Formula, System, Functional, Remark, Result
amorphous Ga-Zn oxide (Ga:Zn = 2:1), "Zn atom (bonded to 4 O at 1.92 to 2.23 Å), defect-free, quenched sample 1", HSE06 on r²SCAN geometries, such values missed their lab check; a learned potential made the glass, ⁶⁷Zn quadrupole coupling C_Q (eQV_zz/h) 28.7 MHz
"gallium zinc oxide (amorphous, 1 Ga per 1 Zn)", "Zn atom (bonded to 4 O at 1.88 to 2.10 Å), pristine, quenched model 1", HSE06 on r²SCAN geometries, such values missed their lab check; a learned potential made the glass, ⁶⁷Zn quadrupole coupling C_Q (eQV_zz/h) -24.6 MHz
"indium zinc oxide (amorphous, 1 In per 3 Zn)", "Zn atom (bonded to 4 O; 3.89 Å from the defect) at an O vacancy (charge +2; the missing O was bonded to 1 In and 3 Zn; nearest metals Zn at 1.7 Å, In at 2.0 Å, Zn at 2.6 Å, Zn at 3.1 Å and Zn at 3.2 Å)", DFT-r2SCAN, such values missed their lab check; a learned potential made the glass, ⁶⁷Zn quadrupole coupling C_Q (eQV_zz/h) 29.5 MHz; asymmetry parameter of the nuclear quadrupole interaction 0.62
low-density amorphous InGaZnO4 (5.53 g/cm³), "Zn atom (bonded to 5 O; to 4 O without the defect; 3.97 Å from the defect) at an O vacancy (charge +2; the missing O was bonded to 2 In and 1 Ga; nearest metals In at 2.1 Å, In at 2.5 Å, Ga at 2.6 Å, Ga at 3.2 Å and Zn at 3.6 Å)", LAK on r²SCAN geometries, such values missed their lab check; a learned potential made the glass; includes a lasting rearrangement of the glass, ⁶⁷Zn quadrupole coupling C_Q (eQV_zz/h) -28.9 MHz
a-In–Ga–Zn–O with cation ratio In:Ga:Zn = 1:1:2, "Zn atom (bonded to 4 O; 2.76 Å from the defect) at an O vacancy holding two H (charge +2; as one H on metal and a hydroxyl; the missing O was bonded to 2 In and 2 Zn; nearest metals In at 2.0 Å, Zn at 2.5 Å, In at 2.8 Å, Zn at 3.1 Å and Zn at 3.5 Å)", HSE06 on r²SCAN geometries, such values missed their lab check; a learned potential made the glass, ⁶⁷Zn quadrupole coupling C_Q (eQV_zz/h) -28.4 MHz
"gallium zinc oxide (amorphous, 1 Ga per 2 Zn)", "Zn atom (bonded to 4 O at 1.85 to 2.27 Å), pristine, quenched model 1", HSE06 on r²SCAN geometries, such values missed their lab check; a learned potential made the glass, ⁶⁷Zn quadrupole coupling C_Q (eQV_zz/h) -36.8 MHz
a-In–Ga–Zn–O with cation ratio In:Ga:Zn = 1:1:4, "Zn atom (bonded to 4 O; 3.37 Å from the defect) at interstitial H (charge +1; as a hydroxyl; nearest metals Zn at 2.3 Å, Zn at 2.4 Å, Zn at 2.4 Å, Zn at 2.6 Å and Zn at 2.7 Å)", HSE06 on r²SCAN geometries, such values missed their lab check; a learned potential made the glass; includes a lasting rearrangement of the glass, ⁶⁷Zn quadrupole coupling C_Q (eQV_zz/h) 42.9 MHz
a-In–Ga–Zn–O with cation ratio In:Ga:Zn = 2:1:1, "Zn atom (bonded to 3 O; 2.82 Å from the defect) at interstitial H (charge -1; as a hydroxyl; nearest metals In at 2.6 Å, In at 2.7 Å, Zn at 2.8 Å, Ga at 2.8 Å and Zn at 3.2 Å)", LAK on r²SCAN geometries, "such values missed their lab check; a learned potential made the glass; it may ionize in a larger cell; metals trap two of the electrons, and in HSE06 such forms are almost never as stable as charge +1", ⁶⁷Zn quadrupole coupling C_Q (eQV_zz/h) 48.9 MHz